Compound & Space group & System & Theory & Remark & Largest spin moment on one atom [μB] \\
\hline
Cr2CO & Cmcm & - & DFT-HSE06 & - & 2.422 \\
ThCr2Si2-type HoFe2Si2 & I4/mmm & (100) surface, 3.9 Å film & DFT-PBEsol & - & 3.489 \\
CdMn$_{2}$Br$_{6}$ & P$\bar{3}$1m & - & DFT (LDA) & - & 4.270 \\
PrMn$_{2}$Ge$_{2}$ (1 0 0) surface & I4/mmm & 3.9 Å film & DFT-PBEsol & - & 2.767 \\
NdZnAsO & P4/nmm & (101) surface, 3.6 Å film & DFT-PBEsol & - & 2.873 \\
CsVS$_{2}$ (0 0 1) surface & C2/c & 10.3 Å film & DFT-HSE06 & - & 2.105 \\
CaV2O5 & Pmmn & Sb substituting for Ca, 1 in 4 & DFT-HSE06 & doubtful & 1.233 \\
VAl$_{4}$O$_{7}$ & Cmcm & - & DFT-r2SCAN & - & 2.406 \\
2H-vanadium diselenide & - & - & N12 & - & 0.694 \\
manganese gallate (1 1 0) surface & C2/m & 5.7 Å film & DFT-PBEsol & not the ground state & 4.070 \\
cubic perovskite cesium manganese chloride & - & - & r2SCAN+rVV10 & - & 4.513 \\
Ba2RuAlO6 & R-3m & - & DFT-r2SCAN & not the ground state & 1.711 \\